Q: What does r2SCAN give for a ScGe/H-terminated diamond(110) stack?
A: The specific interfacial energy is 0.15 J m-2.

Q: What does r2SCAN+rVV10 give for a film of MgAl<sub>2</sub>O<sub>4</sub>(100) on VN(100) (remark: this method missed its lab check)?
A: The zero-frequency relative permittivity of the film's bulk crystal in the out-of-plane direction is 7.88 and the bulk high-frequency dielectric constant of the film material along the film normal is 2.94.

Task: estimate the r2SCAN+rVV10 result for C2/m Sr2Ru3O10(10-1) on Fm-3m Co2FeAl(100).
Answer: work per unit area to separate the interface into two free surfaces 4.40 J m-2, minimum interfacial distance 1.76 Å and contact potential difference Φ(Sr<sub>2</sub>Ru<sub>3</sub>O<sub>10</sub>) − Φ(Co<sub>2</sub>FeAl) 1.26 eV

Q: What does r2SCAN+rVV10 give for Ti(0001) deposited on PbWO<sub>4</sub>(001) (remark: the interface didn't stay intact; this method failed its lab check)?
A: The reversible work per unit area to separate the interface into two free surfaces is 3.08 J m-2, the work of adhesion (lesser of the work of separation and twice the metal surface energy) is 3.08 J m-2 and the wetting angle is 74 °.

Q: What does HSE06 + SOC give for the junction between Hg<sub>0.1875</sub>Mg<sub>0.8125</sub>S<sub>0.1875</sub>Se<sub>0.8125</sub> and CdSSe (Se content 56.25%), (001) orientation, at the in-plane lattice constant of CdS<sub>0.4375</sub>Se<sub>0.5625</sub>?
A: The CBM of CdS<sub>0.4375</sub>Se<sub>0.5625</sub> relative to Hg<sub>0.1875</sub>Mg<sub>0.8125</sub>S<sub>0.1875</sub>Se<sub>0.8125</sub> is -0.568 eV, the VBM of Hg<sub>0.1875</sub>Mg<sub>0.8125</sub>S<sub>0.1875</sub>Se<sub>0.8125</sub> relative to CdS<sub>0.4375</sub>Se<sub>0.5625</sub> is -0.248 eV, the calculated energy gap of Hg<sub>0.1875</sub>Mg<sub>0.8125</sub>S<sub>0.1875</sub>Se<sub>0.8125</sub> is 2.457 eV and the calculated energy gap of CdS<sub>0.4375</sub>Se<sub>0.5625</sub> is 1.641 eV.

Q: What does r2SCAN+rVV10 give for P6/mmm ZrB2(0001) on P21 Te2O5(001)?
A: The minimum interfacial distance is 2.03 Å and the dipole potential step across the interface is -1.38 eV.

Q: What does r2SCAN+rVV10 give for a film of La<sub>2</sub>Pd<sub>2</sub>O<sub>5</sub>(100) on AlInN<sub>2</sub>(110) [wurtzite (10-10)]?
A: The work per unit area to separate the interface into two free surfaces is 2.21 J m-2, the minimum interfacial distance is 1.76 Å and the dipole potential step across the interface is -1.06 eV.

Q: What does r2SCAN give for a BaSi/4H-SiC(000-1) stack?
A: The specific interfacial energy is 1.72 J m-2.